Formula & Case & Theory & Highest harmonic wavenumber [cm-1] \\
\hline
Si(C$_{2}$O$_{4}$)$_{3}$²⁻ (aq) & octahedral, singlet, ligand bound by 6 carboxyl O; ligand, in any protonation state: oxalate & B3LYP-D4/C-PCM with no outer waters & 1815 \\
[Sn(C$_{2}$H$_{3}$N$_{3}$)$_{2}$(H$_{2}$O)$_{3}$]²⁺ complex in water & roughly square pyramidal, singlet, ligand bound by 2 ring N, protonated at ring N ×2; ligand, in any protonation state: 1,2,4-triazole & B3LYP-D4/C-PCM with no outer waters & 3838 \\